DFT results

GaAs0.125Sb0.875/Al0.25Ga0.75As0.25Sb0.75 on AlAs0.25Sb0.75(110) | HSE06+SOC | electron barrier from the first layer into the second 0.0449 eV | hole barrier from the first layer into the second 0.171 eV | calculated first layer's gap 0.578 eV | calculated second layer's gap 0.794 eV
β-Al0.25Ga1.75O3/β-Al0.75Ga1.25O3 on β-Al0.75Ga1.25O3(001) | a dielectric-dependent hybrid+SOC | electron barrier from the first layer into the second 0.471 eV | calculated first layer's gap 5.41 eV | calculated second layer's gap 5.94 eV
Al0.1875Ga0.8125N/Al0.3125Ga0.6875N on Al0.1875Ga0.8125N(0001) | HSE06+SOC | electron barrier from the first layer into the second 0.132 eV | calculated first layer's gap 3.60 eV | calculated second layer's gap 3.85 eV
Hg0.5625Cd0.4375S0.75Se0.25/Hg0.1875Cd0.8125Se on InP(001) | HSE06+SOC | electron barrier from the first layer into the second 0.308 eV | hole barrier from the first layer into the second -0.208 eV | calculated first layer's gap 0.860 eV | calculated second layer's gap 0.959 eV
La0.5Y0.5ScO3/LaAl0.5Sc0.5O3 on SrTiO3(001) | a dielectric-dependent hybrid+SOC (remark: this method failed a lab check: barrier for electrons) | electron barrier from the first layer into the second -0.0183 eV
In0.5625Ga0.4375As/In0.625Al0.25Ga0.125As on InAs(001) | HSE06+SOC | electron barrier from the first layer into the second 0.231 eV | hole barrier from the first layer into the second 0.182 eV | calculated first layer's gap 0.208 eV | calculated second layer's gap 0.620 eV
β-AlGaO3/β-Al0.5Ga1.5O3 on β-Ga2O3(001) | a dielectric-dependent hybrid+SOC | electron barrier from the first layer into the second -0.494 eV | calculated first layer's gap 6.04 eV | calculated second layer's gap 5.39 eV
K0.5Ag0.5Nb0.5Sb0.5O3/KTaO3 on GdScO3(001) | a dielectric-dependent hybrid+SOC (remark: this method failed a lab check: barrier for electrons) | electron barrier from the first layer into the second -0.611 eV
InP/In0.5Ga0.5As on InP(001) | HSE06+SOC | electron barrier from the first layer into the second -0.294 eV | hole barrier from the first layer into the second -0.438 eV | calculated first layer's gap 1.38 eV | calculated second layer's gap 0.652 eV
Al0.75Ga0.25P/GaP on Al0.75Ga0.25P(001) | HSE06+SOC | electron barrier from the first layer into the second 0.396 eV | hole barrier from the first layer into the second -0.468 eV | calculated first layer's gap 2.24 eV | calculated second layer's gap 2.17 eV
PbZr0.75Sn0.25O3/Ba0.5Sr0.5HfO3 on SrHf0.75Ti0.25O3(001) | a dielectric-dependent hybrid+SOC (remark: this method failed a lab check: barrier for electrons) | electron barrier from the first layer into the second 1.81 eV
BaZrO3/SrZrO3 on LaInO3(001) | a dielectric-dependent hybrid+SOC (remark: this method failed a lab check: barrier for electrons) | electron barrier from the first layer into the second 0.515 eV